compound	symmetry	system	method	remark	result
tantalum phosphide (TaP)	I4_1md	suspended (001)-oriented film, 0.57 nm in thickness,, asymmetric slab of 4 atomic layers, ordered Cl adlayer (9 atoms/nm²) on the Ta-terminated top surface	PBEsol on rescaled r2SCAN geometries	-	density of states at the Fermi level (per atom of the conductor) 0.606 states/(eV atom)
Cu	Fm-3m	randomly placed Sb atoms on Cu sites, 2.9 per 100 lattice sites	r2SCAN on PBEsol geometries	-	density of states at the Fermi level 0.28 states/(eV atom)
trimolybdenum silicide (Mo3Si)	Pm-3n	suspended (110)-oriented film, 1.12 nm in thickness,, 13 atomic layers, symmetric Si termination	DFT (r2SCAN)	-	density of states at the Fermi level 0.497 states/(eV atom)
Ni2Si	Pnma	free-standing 1.05 nm diameter [010] nanowire, 30 atoms per repeat, as Ni20Si10	DFT (r2SCAN)	magnetic here, unlike the bulk, perhaps spuriously; functionals differ widely on its moments; its moments gain little, and may vanish with more k-points	density of states at the Fermi level 0.453 states/(eV atom)
Os	P63/mmc	free-standing 1.08 nm thick (0001) film, 5 atomic layers, with 7.7 F atoms/nm² adsorbed in an ordered layer on the top face	PBEsol + non-self-consistent spin-orbit coupling on rescaled r2SCAN geometries	-	density of states at the Fermi level (per atom of the conductor) 0.920 states/(eV atom)
nickel monosilicide (NiSi)	Pnma	random substitution of silicon by tin, defect-to-lattice-site ratio 3.1:100, corresponding to 6% of the silicon positions	DFT-PBEsol	-	density of states at the Fermi level 0.27 states/(eV atom)
vanadium disilicide (VSi2)	P6_222	randomly located silicon vacancy defects (V_Si), defect concentration 5% on the Si sublattice, 3.2 per 100 sites overall, FM starting configuration	DFT-PBEsol	-	density of states at the Fermi level 0.49 states/(eV atom)
Al3Pd2	P-3m1	suspended (10-10)-oriented film, 1.9 nm in thickness,, 16 atomic layers, symmetric Al termination	PBEsol + non-self-consistent spin-orbit coupling on rescaled r2SCAN geometries	-	density of states at the Fermi level 0.235 states/(eV atom)